| crystal | space group | case | method | remark | formation energy E_f [eV] |
|---|---|---|---|---|---|
| MnHfF6 | Fm-3m | neutral Hf-on-Mn antisite, 32-atom cell, from the pure elements | DFT (r2SCAN) | doubtful: the run may have ended in a false, metastable or unconverged electronic or spin state | 2.0 |
| monoclinic TiSbTe | C2/m, no. 12 | neutral Ti_Te defect, 30-atom supercell, elemental reference states | DFT (PBEsol) | - | 2.8 |
| trigonal TlNiGaF6 | P312, no. 149 | neutral Tl_i defect, 27-atom supercell, elemental reference states | DFT (r2SCAN) | - | 1.6 |
| tetragonal Mo3Pt2Cu3 | P-4m2, no. 115 | neutral V_Cu defect (next to 4 Cu, 4 Mo and 4 Pt), 32-atom supercell, elemental reference states | BLYP | doubtful: it includes the strain energy of another functional's geometry | 0.5 |